DFT results

BaSrCu2Si2(11-20) surface (P-3m1, #164), 6.1-Å-thick slab / LDA (remark: doubtful: it includes the strain energy of another functional's geometry) / specific surface energy 1.11 J/m²
Cd5S2Se3 (Imm2), (100) surface, 6.3 Å film / r2SCAN / specific surface energy 0.42 J/m²
ZrW4Mo5 (P4/mmm), (110) surface, 4.5 Å film / r2SCAN / specific surface energy 2.91 J/m²
Zr2MoB6 (P6/mmm), (10-10) surface, 18.6 Å film / HSE06 (remark: doubtful: it includes the strain energy of another functional's geometry) / specific surface energy 2.91 J/m²
Sc3ZrPd2(110) surface (P4/mmm, #123), 9.3-Å-thick slab / PET-OMat-S (machine-learned potential) / specific surface energy 1.11 J/m²
Sr2LaTe3(11-20) surface (P-3m1, #164), 9.2-Å-thick slab / r2SCAN+SOC (remark: doubtful: it includes the strain energy of another functional's geometry) / specific surface energy 0.68 J/m²
Rh8Al(110) surface (I4/mmm, #139), 5.7-Å-thick slab / r2SCAN+D3(BJ) (remark: doubtful: it includes the strain energy of another functional's geometry) / specific surface energy 2.81 J/m²
Pt2NiCu3(001) surface (I4_1/amd, #141), 22.0-Å-thick slab / r2SCAN / specific surface energy 1.91 J/m²
V2GeO6(100) surface (C2/m, #12), 6.9-Å-thick slab / HSE06 (remark: doubtful: it includes the strain energy of another functional's geometry) / specific surface energy 0.57 J/m²
La3IrNi2Sn3(10-10) surface (P-62m, #189), 19.2-Å-thick slab / MACE-MPA-0 (machine-learned potential) / specific surface energy 1.01 J/m²
Sc3RhPd2Ga3(10-10) surface (P-62m, #189), 19.0-Å-thick slab / SevenNet-0 (machine-learned potential) / specific surface energy 1.29 J/m²
Co2Ni3(110) surface (I4/mmm, #139), 5.2-Å-thick slab / HSEsol (remark: doubtful: it includes the strain energy of another functional's geometry) / specific surface energy 1.97 J/m²